Within r2SCAN+rVV10 with independent particles and G0W0's gap, where absorption reaches 1 per μm, In2Te3 [Cc] (gap: G0W0, wavelength: 589, thickness: 500) is found to have an optical absorption edge taken at α = 1 μm⁻¹ of 1.66 eV.

Within r2SCAN+U with independent particles and HSE06's gap, where absorption reaches 1 per μm, manganese(III) fluoride [C2/c] (gap: HSE06, wavelength: 589, thickness: 500) is found to have an optical absorption edge taken at α = 1 μm⁻¹ of 2.38 eV.

Li$_{3}$Mo$_{4}$O$_{5}$N$_{3}$ [C2/m] (gap: HSE06, wavelength: 589, thickness: 500) was studied in r2SCAN with independent particles and HSE06's gap, where absorption reaches 1 per μm (remark: by direct transitions alone, 0.80 eV above the indirect gap), where its optical absorption edge taken at α = 1 μm⁻¹ equals 1.98 eV.

Within r2SCAN with independent particles and G0W0's gap, where absorption reaches 1 per μm, CdGaAlS$_{4}$ [I$\bar{4}$] (gap: G0W0, wavelength: 589, thickness: 500) is found to have an optical absorption edge taken at α = 1 μm⁻¹ of 4.10 eV.